Crystal, Symmetry, Case, Method, Ionisation energy [eV]
LiCl, -, "(10-10) film, about 14 Å thick", revPBE+D3(BJ), 7.1
PbCl2, "Fm-3m, cubic", "(110) surface plane, 9.8 Å film", HSE06, 7.4
sinoite (Si2N2O), -, "(010) surface plane, 11.0 Å film", PBE, 6.3
InGaAlP3, "P3m1, trigonal", "(11-20) surface plane, 4.0 Å film", LDA, 5.9